formula & space group & system & functional & density of states within about 0.2 eV of the Fermi energy [states/eV per atom] & mean Fermi velocity ⟨v$_F$⟩ [10⁵ m/s] \\
\hline
TiNiSi$_2$ & P4/mmm, No. 123 & +0.75% biaxial strain in the (010) plane & GGA-PBEsol & 0.497 & 4.160 \\